Computed values

Q: What does RPBE ΔSCF on r2SCAN+rVV10 geometries give for a surface Ta atom (bonded to 3 N, and to 2 C and Mo of the adsorbate; level with the adsorbate-free surface's top heavy atom) beside reacted Mo(CO)6 (split into C5MoO5 (on Ta) and CO (on Ta)) on bare θ-TaN(0001), ending in Ta (adsorbed at an areal density of 1.12/nm²) (remark: its lab check passed, but had no case like this; the surface is metastable, as it has a lower form; other products may be lower)?
A: The ΔE_B(Ta 4f7/2) relative to the substrate line is -0.32 eV.